Simulation summary

Calculations on MgTi3V5O16 in P1, no. 1 with r2SCAN+U yield an elastic constant (C11) of 288 GPa, an elastic constant (C12) of 104 GPa, an elastic constant (C13) of 62.1 GPa, an elastic constant (C22) of 294 GPa, an elastic constant (C23) of 81.7 GPa and an elastic constant (C33) of 159 GPa.

With r2SCAN meta-GGA, we obtain for LaPdAuZn in R3m an elastic constant (C11) of 140 GPa, an elastic constant (C12) of 73.0 GPa, an elastic constant (C13) of 65.9 GPa, an elastic constant (C33) of 109 GPa, an elastic constant (C44) of 27.5 GPa and an elastic constant (C14) of 2.1 GPa.